{"formula": "OH/H-terminated Si(100)-(2×1) (one of each per dimer, all OH on the same side of the dimer row)", "case": "reaction O-H* + Ru(dmbd)(CO)3 → O-Ru(CO)3(dmbd·H)* (Ru(dmbd)(CO)3 = tricarbonyl(2,3-dimethylbutadiene)ruthenium), 1.18 nm² periodic slab model", "xc": "optB88-vdW//r²SCAN+rVV10", "remark": "not checked against measurements", "energy of the adsorbed products relative to the separated reactants [eV]": -0.59}
{"formula": "pristine Cu(111)", "case": "reaction HfCp2Me2 → Hf(C5H5)2Me* + Me* (HfCp2Me2 = bis(cyclopentadienyl)dimethylhafnium), in-plane cell area 0.88 nm², pressure of the gas 10 Pa", "xc": "transition-state theory on r²SCAN+rVV10", "remark": "this method missed its lab check on sticking probabilities; an approximate top, which may be no true saddle; an unconfirmed saddle; with estimated vibrations", "log10 of the forward rate constant from the adsorbed state (s⁻¹) at 250 °C": 6.0}
{"formula": "disordered RuO2 on Ru(0001) with an OH density of 3.8 nm⁻² (ruthenium native-oxide model)", "case": "reaction O-H* + Ru(tmm)(CO)3 → O-Ru(CO)3(tmm·H)* (Ru(tmm)(CO)3 = tricarbonyl(trimethylenemethane)ruthenium) at a full inhibitor layer of acetylacetone (enol) (bound by Hacac + OH* → C5H7O2* + H2O; 2.5 per nm²), less one molecule per cell,, 1.57 nm² periodic slab model", "xc": "optB88-vdW//r²SCAN+rVV10", "remark": "not checked against measurements; from a constrained structure, not a true saddle; its electronic state is in doubt; one patch of a glass that a learned potential made; the true top may be higher", "E_TS − E(separated reactants) [eV]": 0.11, "change in transition-state energy on inhibition, inhibited minus uninhibited, most favourable site on each surface [eV]": 0.30}
{"formula": "pristine W(110)", "case": "tricarbonyl(trimethylenemethane)ruthenium adsorbed on a full inhibitor layer of aniline (bound by aniline → C6H6N* + ½ H2; 2.7 per nm²), 1.48 nm² periodic slab model", "xc": "transition-state theory on optB88-vdW//r²SCAN+rVV10", "remark": "not checked against measurements; with estimated vibrations", "Arrhenius activation energy of molecular desorption at 250 °C [eV]": 0.70, "log10 k_des (k_des in s⁻¹) for desorption of the intact molecule at 150 °C": 9.2, "log10 k_des (k_des in s⁻¹) for desorption of the intact molecule at 250 °C": 10.8, "log10 k_des (k_des in s⁻¹) for desorption of the intact molecule at 350 °C": 11.9}